First-principles data

When a C atom (in C2H7AlN; bonded to 3 H and C) of the adsorbed product of the step O-AlEt2* + NH3 → O-AlEt(NH2)* + C2H6 (earlier: AlEt3 monomer binds at O-H and loses Et as C2H6) on (101)-oriented α-cristobalite SiO2 with a single-silanol surface concentration of 4.9 × 10¹⁴ cm⁻² (coverage 0.61 per nm²) is calculated with HSE06 ΔSCF on r2SCAN+rVV10 geometries (remark: its lab check passed, but had no case like this; the product may have lower forms), the C 1s core ionization energy (relative to the vacuum level of the surface with no adsorbate, calibrated using one experimental peak) is 289.77 eV.